[RPBE] O in an interstitial site at the Σ5 (210)[001] symmetric tilt grain boundary of fcc Cu, GB doped with 1 O per 0.14 nm², tension along z (GB normal) at 0 K, εxx = εyy = 0, 30-site bicrystal, min. width 3.6 Å, inter-GB distance 12 Å, εzz referred to the undoped bicrystal length, σzz > 0 for tension (remark: a rearranged structure's, as it has already given way in part): tensile stress at 27% strain = 10.3 GPa, tensile stress at 27.75% strain = 10.6 GPa